First-principles data

formula  system  method  remark  result
reconstructed m-HfO2(001) (initially bare) with 2.8 per nm² of O→2 Cl substitutions  recoil ejection of Hf from the surface, Hf given momentum along the outward surface normal, 4 Hf-O and 2 Hf-Cl bonds to the rest of the surface, Δz = 3.39 Å below the highest atom, 1.06 nm² cell, 0 K  r2SCAN meta-GGA  not checked against measurements  unrelaxed removal energy of neutral Hf (all atoms fixed) 23.82 eV
hydroxylated α-Al2O3(0001), with 15.3 bridging OH per nm², then modified (OH replaced by Cl: 15.3 per nm²)  recoil ejection of Al2Cl5 from the surface, kick along the outward normal to the group Al2Cl5 as a whole, which has 2 Al-Cl bonds to the surface and whose Al lies 1.71 Å below the highest atom, 1.37 nm² cell at 0 K  r2SCAN meta-GGA  not checked against measurements  energy to remove a neutral Al2Cl5 fragment to infinity without any relaxation 4.88 eV
F/Mo(100) at a coverage of 2.5 atoms/nm²  recoil ejection of MoF from the surface, kick along the outward normal to the group MoF as a whole with ligands that it shared with its neighbours, which has 9 Mo-Mo and 1 F-Mo bonds to the surface and whose Mo lies 1.67 Å below the highest atom, 0.79 nm² cell at 0 K  r2SCAN meta-GGA  this method missed its lab check on differences between elements' cohesive energies  energy to remove a neutral MoF fragment to infinity without any relaxation 7.42 eV